With r2SCAN+rVV10, we obtain for the reaction O-H* + HfCl4 → O-HfCl3* + HCl at a full inhibitor layer of trimethoxy(propyl)silane (bound by Si(nPr)(OMe)3 + H* → SiC5H13O2* + CH4O; 2.8 per nm²) on OH-terminated amorphous SiO2 (4.1 OH nm⁻²) (1.45 nm² cell) (remark: not checked against measurements; an unconfirmed saddle; one patch of a glass that a learned potential made; the slab has a lower form) a transition-state energy (relative to the separated reactants) of 0.02 eV, an activation barrier (from the adsorbed state) of 0.96 eV and a shift of the transition-state energy by the inhibitor (inhibited less uninhibited surface, each at its best site) of 0.75 eV.

Calculations on the point defect Va_N in AlN (charge +3) with r²SCAN (remark: such values missed their lab check) yield an initial-state N 1s binding-energy shift from the perfect crystal (mean over 3 atoms 3.1 Å from the defect's centre, the 3rd highest in value of 3 sorts there) of 1.45 eV, an initial-state N 1s binding-energy shift from the perfect crystal (mean over 5 atoms 3.1 Å from the defect's centre, the 2nd highest in value of 3 sorts there) of 1.66 eV, an initial-state N 1s binding-energy shift from the perfect crystal (mean over 3 atoms 3.1 Å from the defect's centre, the highest in value of 3 sorts there) of 1.79 eV and an initial-state N 1s binding-energy shift from the perfect crystal (one atom 4.8 Å from the defect's centre) of 1.89 eV.

With optB88-vdW on rev-vdW-DF2 geometries, we obtain for an ordered monolayer of the thiol C6HF5S (R-SH → RS* + H*, R = pentafluorophenyl, H* on a surface anion) on bare Cu2O(111) (2.15 molecules per nm², 2 per cell) (remark: this kind of calculation missed its lab check; such changes were mostly too negative; a non-stoichiometric surface may be more stable; includes a rearrangement of the surface) a change in work function on coating (the step in the vacuum level, with no band bending) of -0.07 eV.

Calculations on the reaction Si-O + H2O → Si-OH + H-O of one molecule with one Si-O bond in SiOₓ (amorphous, x = 1.75, cell formula Si40O70) (at one 1.63 Å bond picked for a low transition state, with the attacked Si bonded to 4 O, and the leaving O to 2 Si at an angle of 137° to the bond) with r2SCAN+rVV10 (remark: this method missed its lab check on reaction energies; the glass is a bond-switching model) yield a reaction energy (from the free gas and the empty glass, negative if favourable) of -0.39 eV.

Calculations on interstitial O in amorphous In-Ga-Zn oxide (In:Ga:Zn = 5:1:3) (at a site where it rests at charge 0 as a peroxide ion, with O bonded to Ga at 1.87 Å, In at 2.20 Å, and O bonded to Zn at 1.98 Å, Zn at 2.07 Å, Fermi level at the conduction band minimum, against ½O2) with DD-PBE0 (remark: a learned potential made the glass; not checked against measurements, and a related check on crystals missed; a single hole may be bound too weakly; one site in one model) yield a formation energy (charge -1) of 0.56 eV.

Calculations on a Ga atom (bonded to 4 O; 2.88 Å from the defect) at interstitial H (charge -1; as H on metal; nearest metals Ga at 1.6 Å, Zn at 1.8 Å, Zn at 2.8 Å, Ga at 2.9 Å and Ga at 2.9 Å) in amorphous Ga-Zn mixed oxide with a molar Ga-to-Zn ratio of 1:2 with r²SCAN (remark: such values missed their lab check; a learned potential made the glass; usually not the lowest form at this charge; the sign means little, as η is near 1) yield a quadrupole coupling C_Q of ⁷¹Ga of 10.9 MHz and a field-gradient asymmetry η of 0.97.

Measurements on Si (Fd-3m) find a defect level below the conduction band of 0.43 eV (for Mn, acceptor, 0/-, substitutional). Calculations on the point defect Mn_Si in Si (in its lowest form at each charge) with r²SCAN yield a transition level above valence band (0/-1) of 0.52 eV, a pressure coefficient of the transition level's height above the valence band (0/-1) of 4 meV/GPa and a pressure coefficient of the transition level's depth below the conduction band (0/-1) of -22 meV/GPa.

With B3LYP-D4/C-PCM, we obtain for the intermediate in the aqueous cleavage of the Si-C bond of SiF-CH2 at a corner of the cage Si4(CH2)6, whose other corners bear H (a cluster model of SiC) by HF (3 further explicit waters, etchant at 1 mol/L, associative path; at this point: adduct) a Si-C distance (bond to the leaving group) of 1.977 Å.

With DLPNO-CCSD(T)/CBS//B3LYP-D4 plus ωB97M-V/SMD solvation with no outer waters and a literature proton hydration energy, we obtain for the aqueous equilibrium [TaO(OH)3(H2O)2] + H3P2O7⁻ + H⁺ ⇌ [Ta(H2P2O7)(OH)3(H2O)] + 2 H2O (ligand, in any protonation state: pyrophosphate) (remark: not checked against measurements, and ωB97M-V/SMD's mean absolute error on binding constants is 8.1 log units) a log10 of the equilibrium constant at 25 °C of 12.7.

With r²SCAN, we obtain for the 24 Zn atoms in low-density amorphous InGaZnO4 (5.24 g/cm³) (defect-free, quenched sample 1) (remark: not checked against measurements; a learned potential made the glass) a standard deviation over atoms of the initial-state Zn 1s shift of 0.32 eV, a lowest initial-state Zn 1s binding-energy shift (relative to their mean) of -0.45 eV and a highest initial-state Zn 1s binding-energy shift (relative to their mean) of 0.65 eV.

Calculations on O on C's site next to P on Si's site in 4H-SiC (space group P63mc) (4H polytype, charge +2, spin 1/2, on the hexagonal site of C and the quasi-cubic site of Si, about Cs symmetry, nucleus: Si with 4 C at 1.87 to 1.92 Å, 3.09 Å from the atom with the most spin, mean of 2 alike) with DD-PBE0 on HSE06 geometries (remark: the isotropic part lacks core polarization) yield an isotropic ²⁹Si hyperfine coupling a of -12.3 MHz and an axial ²⁹Si hyperfine coupling b (A∥ = a + 2b) of -1.06 MHz.

Calculations on Ba-doped monoclinic Hf0.5Zr0.5O2 (P21/c) with Ba on 6.25% of cation sites and charge-compensating vacancies on 3.12% of O sites (clamped to the polar phase's (001) plane at -2% biaxial strain, in its own lowest orientation, one quasi-random Hf15Zr15Ba2O62 cell) with r²SCAN (remark: not checked against measurements) yield a shortest edge of the pseudocubic cell of 4.950 Å, a middle edge of the pseudocubic cell of 5.206 Å and a longest edge of the pseudocubic cell of 5.393 Å.

With r2SCAN+rVV10, we obtain for the reaction Hacac → acac* + H* (by O-H scission; Hacac = acetylacetone (enol)) on bare Mo(110) (1.12 nm² cell) (remark: not checked against measurements) a reaction energy (from the separated reactants to the adsorbed products) of -3.80 eV.

Calculations on the reaction Ru(C6H6)(chd) → Ru(chd)* + C6H6* (Ru(C6H6)(chd) = (benzene)(1,3-cyclohexadiene)ruthenium) at a full inhibitor layer of aniline (bound by aniline → C6H6N* + ½ H2; 1.9 per nm²) on Ru (0001), bare (1.57 nm² cell) with optB88-vdW//r2SCAN+rVV10 (remark: not checked against measurements; a spectator ligand has slipped on or left its metal; the inhibitors move aside, over an unknown barrier) yield a reaction energy (from the separated reactants to the adsorbed products) of -1.01 eV.

With r2SCAN-D4//ωB97X-D3(BJ), we obtain for gaseous TiMe3⁻ (triplet, anion of: trimethyltitanium) (remark: the singlet is spin-contaminated, so the true gap may differ much; a ground state's spin is unsure) an electronic energy of the singlet relative to the triplet of 0.06 eV.

With r2SCAN on r2SCAN+rVV10 geometries, we obtain for the Mg-on-Ti substitution at the (101) wall between head-to-tail 90° domains in tetragonal PbTiO3 (charge -2, defect at (0.5, 0.5, 0.5) of the non-polar parent's cell, one defect per 89 Å² of wall) (remark: not checked against measurements; the periodic cell distorts the wall's potential step; uncorrected for its images' field, which can attract the wall) a binding energy to the wall (positive if they attract) of 0.155 eV and a size of its energy difference between the two domains of 0.000 eV.

Calculations on a Zn atom (bonded to 4 O at 1.93 to 2.11 Å) in amorphous In-Ga-Zn oxide (In:Ga:Zn = 5:1:6) (defect-free, quenched sample 2) with HSE06 on r2SCAN geometries (remark: such values missed their lab check; a learned potential made the glass) yield a quadrupole coupling C_Q of ⁶⁷Zn of -22.5 MHz.

Calculations on an O atom (bonded to 3 In and 1 Zn; to 3 In without the defect; 2.42 Å from the defect) at an O vacancy (charge +2; the missing O was bonded to 2 In and 1 Zn; nearest metals In at 1.9 Å, Zn at 2.0 Å, In at 2.2 Å, In at 3.0 Å and In at 3.2 Å) in amorphous In-Zn mixed oxide with a molar In-to-Zn ratio of 5:1 with r²SCAN (remark: such values missed their lab check; a learned potential made the glass; the structure isn't a minimum in HSE06) yield a quadrupole coupling C_Q of ¹⁷O of -2.52 MHz and a field-gradient asymmetry η of 0.50.

Calculations on H3PO4-mediated aqueous-phase hydrolysis of the Si–N linkage in SiF-NH at one vertex of a cage-like silicon nitride cluster, Si4(NH)6, carrying H at its other vertices (3 further explicit waters, etchant at 1 mol/L, associative path) with ωB97M-V/SMD//B3LYP-D4 (remark: this method missed its lab check) yield an electronic energy of the third intermediate relative to the separated reactants (adduct) of -120.7 kJ/mol, an electronic energy of the fourth transition state relative to the separated reactants (Si-N breaks) of -104.4 kJ/mol and an electronic energy of the product complex relative to the separated reactants of -186.4 kJ/mol.

Calculations on the gas-phase dissociative ionization e⁻ + TeH(NEtMe) → Te(NEtMe) + H⁺ + 2 e⁻ with CCSD(T)//ωB97X-D3(BJ) (remark: not checked against measurements) yield a thermochemical threshold energy at 0 K of 16.13 eV.

Calculations on (benzene)(1,3-cyclohexadiene)ruthenium adsorbed on bare α-MoO3(010) (coverage 0.77 per nm², intact) with HSE06-D3//r2SCAN+rVV10 (remark: not checked against measurements; the program warned about an electronic state; the gap nearly closes, so it's sensitive to the cell and method) yield an adsorption energy (negative if bound) of -1.13 eV.

With r2SCAN+rVV10, we obtain for single Pd atom on a freestanding h-BN sheet, one layer thick, with one N atom removed (at the transition state for passing through) a height above the sheet's mid-plane of -0.36 Å, a Bader charge of Pd of -0.77 e, a Hirshfeld moment of Pd of 0.10 μB, a net spin moment of 1 μB, a shortest Pd-B distance of 1.88 Å and a deformation energy of the sheet of 3.40 eV.

With ωB97M-V/C-PCM//B3LYP-D4, we obtain for the wet-etch step in which aqueous H2F3⁻ breaks the Si-O bond of the SiO2 cluster model Si(OH)F2-OSiH3 (3 further explicit waters, etchant at 1 mol/L, associative path) (remark: this method missed its lab check; the change with temperature is unreliable) a log10 of the Eyring rate per bond in s⁻¹ (80 °C, 1 mol/L of etchant) of 6.6.

Calculations on the point defect Ru_B in cubic BN (space group F-43m) (charge +1, no free-carrier scattering) with HSE06 (partly with r2SCAN force constants) + T-matrix and Boltzmann transport (remark: the same calculation in r2SCAN missed its lab check on dopants that give free carriers; the defect's scattering is probably a little low; from a small supercell, whose images affect the defect strongly) yield a lattice thermal conductivity at 300 K (1e17 defects/cm³) of 898 W/(m K), a lattice thermal conductivity at 300 K (1e18 defects/cm³) of 861 W/(m K), a lattice thermal conductivity at 300 K (1e19 defects/cm³) of 722 W/(m K), a lattice thermal conductivity at 300 K (1e20 defects/cm³) of 364 W/(m K) and a lattice thermal conductivity at 300 K (1e21 defects/cm³) of 95.2 W/(m K).